Simulation summary

EAM (force field) gives PtNiCu (No. 156) a volume of 12.2 Å³ per atom.
GFN1-xTB (tight binding) predicts that Si₅CGe₄ (No. 160) (+3% biaxial strain in the (0001) plane) has a volume of 21.4 Å³ per atom.
In experiments on SiC (P63mc), the hole mass is 1 m_e (6H, p-type, Hall measurements). GGA-PBEsol predicts that 6H-SiC (P63mc) has a hole mass (harmonic mean over directions) of 0.624 m_e.
MACE-MPA-0+D3(BJ) (machine-learned potential) gives ordered Mg₂Hf₀.₅Ti₀.₅Se₄ (No. 17) a shear modulus (Hill average) of 16.26 GPa, a Young's modulus (Hill average) of 44.49 GPa, a Poisson's ratio (Hill average) of 0.368, a longitudinal speed of sound in a polycrystal of 4.042 km/s, a transverse speed of sound in a polycrystal of 1.849 km/s and an elastic Debye temperature of 215.6 K.
GGA-PBE gives SiSn (P-3m1) a density of states within about 0.2 eV of the Fermi level of 0.289 states/eV per atom and a mean Fermi velocity of 4.415 10⁵ m/s.
GGA-PBEsol predicts that YLuO₃ (No. 167) has a hole mass (harmonic mean over directions) of 0.859 m_e.
MACE-MPA-0+D3(BJ) (machine-learned potential) predicts that InAl₂As₃ (No. 21) (-1.6% uniaxial strain along [010]) has a volume of 24.4 Å³ per atom.
GGA-PBEsol gives KEuNi₂As₂ (No. 164) a magnetic moment of 0.96 μB per atom.
DFT-LDA predicts that Zr₃CN (No. 161) has an elastic constant C33 of 362.2 GPa, an elastic constant C44 of 109.1 GPa, a Poisson's ratio (Hill average) of 0.287, a longitudinal speed of sound in a polycrystal of 7.040 km/s, a transverse speed of sound in a polycrystal of 3.845 km/s and an elastic Debye temperature of 525.1 K.
GGA-PBE predicts that TiZr₂TaSi₄ (No. 25) (+1.6% uniaxial strain along [010]) has a density of states within about 0.2 eV of the Fermi level of 0.534 states/eV per atom, an energy relative to the unstrained cell of 1.663 meV/atom and a uniaxial stress, positive in tension of 2.020 GPa.
Tersoff (force field) predicts that ordered Ge₀.₃₇₅Si₀.₆₂₅ (No. 8) (-1.5% uniaxial strain along [100]) has a volume of 20.8 Å³ per atom.
GGA-PBEsol gives ordered Si₀.₅Ge₀.₅ (No. 44) (+1.6% uniaxial strain along [100], other dimensions held) a mean distance to the nearest neighbour of 2.401 Å, a shortest distance from Ge to its first shell of neighbours of 2.401 Å and a longest distance from Ge to its first shell of neighbours of 2.455 Å.